Computed values

compound & space group & system & functional & remark & substitution energy [eV] \\
\hline
Mg2HfSiAs4 & I-4 & Al substituting for Si, 1 in 4 & PET-OMat-S (machine-learned potential) & - & -0.36 \\
Zn4MgTe5 & Cm, no. 8 & Br substituting for Te (Br_Te) (site 5 of 5), 1 in every 15 substituted & r²SCAN & doubtful & 1.08 \\
VAlC2 & R3m, no. 160 & Ga substituting for Al (Ga_Al), 1 in every 7 substituted & LDA & doubtful: it includes the strain energy of another functional's geometry & 1.13 \\
Chevrel-phase TlMo6Se8 & - & Br substituting for Se (Br_Se) (3-fold site), 1 in every 16 substituted & PBEsol & - & -0.25 \\
Pd7Li & Fm-3m, no. 225 & Mg substituting for Li (Mg_Li), 1 in every 4 substituted & r²SCAN & doubtful & -0.81 \\
Bi3Se4 & R-3m, no. 166 & Sb substituting for Bi (Sb_Bi) (site 1 of 2), 1 in every 12 substituted & PBE+D3(BJ) & - & 0.32 \\
SiC & P3m1 & N substituting for C (site 4 of 5), 1 in 20 & SevenNet-l3i5 (machine-learned potential) & - & -0.89 \\
ZrTiCN & P4mm, no. 99 & Cl substituting for C (Cl_C) (next to 5 Ti and 1 Zr), 1 in every 8 substituted & SCAN & doubtful: it includes the strain energy of another functional's geometry & 0.90 \\
hafnium silicon telluride (HfSiTe) & - & Se substituting for Te (Se_Te) in a sheet, in-plane biaxial strain ε = +0.5%, substitution fraction 1/8 & PET-MAD-S 1.6 (machine-learned potential) & - & -0.88 \\
AlNbTiC & P-6m2, no. 187 & Hg substituting for Al (Hg_Al) (next to 6 Al and 6 Ti), 1 in every 8 substituted & rSCAN & doubtful: it includes the strain energy of another functional's geometry & 0.58 \\
SnSSe & P3m1, no. 156 & Cl substituting for S (Cl_S) (site 2 of 3), 1 in every 12 substituted & r2SCAN+D3(BJ) & - & -0.26 \\
AlB2-type VB2 & P6/mmm & Mn substituting for V, 1 in 8 & PBE+rVV10L & doubtful: it includes the strain energy of another functional's geometry & 1.67 \\
Ti4S4TeSe3 & - & Cl substituting for Se (Cl_Se) in a sheet, 1 in every 9 substituted & r²SCAN & - & -0.87 \\
Ge3Si3N8 & Cc & Sb substituting for Ge (site 1 of 3), 1 in 6 & PET-OMat-S (machine-learned potential) & - & 3.13 \\
cesium silver antimony chloride (Cs2AgSbCl6) & I4/mmm, no. 139 & Br substituting for Cl (Br_Cl), 1 in every 18 substituted & PBE & doubtful: it includes the strain energy of another functional's geometry & 0.29 \\
CdPbS2 & R-3m, no. 166 & Sb substituting for Pb (Sb_Pb), 1 in every 7 substituted & rSCAN & doubtful: it includes the strain energy of another functional's geometry & 1.99 \\
Al5Ga3P8 & P3m1, no. 156 & O substituting for P (O_P) (next to 2 Al and 2 Ga), 1 in every 16 substituted & PBEsol & - & -1.60 \\
gallium(II) sulfide (GaS) & - & Sn substituting for Ga (Sn_Ga) in a sheet, 1 in every 18 substituted & LDA & doubtful: it includes the strain energy of another functional's geometry & 2.20 \\
InNbTiC & P-6m2, no. 187 & B substituting for C (B_C), 1 in every 8 substituted & PBE & - & 0.73 \\
ZnHf3N & Cmcm, no. 63 & O substituting for N (O_N), 1 in every 6 substituted & SevenNet-l3i5 (machine-learned potential) & - & -0.80 \\
NbTa3C4 & Cmmm, no. 65 & Pb substituting for Ta (Pb_Ta) (site 2 of 2), 1 in every 12 substituted & r2SCAN+SOC & doubtful: it includes the strain energy of another functional's geometry & 8.21 \\
chalcopyrite BeGeP2 & - & Al substituting for Be (Al_Be), 1 in every 8 substituted & PBEsol & - & 0.59 \\
Cu7InO4 & C2/m, no. 12 & N substituting for O (N_O) (3-fold site), 1 in every 8 substituted & LDA & doubtful: it includes the strain energy of another functional's geometry & 2.63 \\
Ge4S2SeTe & Pm & I substituting for Te, 1 in 4 & rVV10 & - & 0.08 \\